DFT results

When interstitial H near the interface of amorphous SiO2 on amorphous InGaZnO4 (model 2) (3.5 Å into the amorphous InGaZnO4 from interface 2, bonded to 1 O at charge +1, bonded to 1 Ga + 1 In at charge -1) is calculated with HSE (remark: one site in one model; a metastable level; the glass itself may hold the carrier; not converged with the cell's size; a charge may be bound only by the small cell; this method missed its lab check), the Fermi level above the amorphous InGaZnO4 VBM at which charge states 0 and -1 have equal formation energy is 0.71 eV, the trap level (0/-1) below EC of a-InGaZnO4 is 1.91 eV, the Fermi level above the amorphous SiO2 VBM at which charge states 0 and -1 have equal formation energy is 1.46 eV and the trap level (0/-1) below EC of a-SiO2 is 6.01 eV.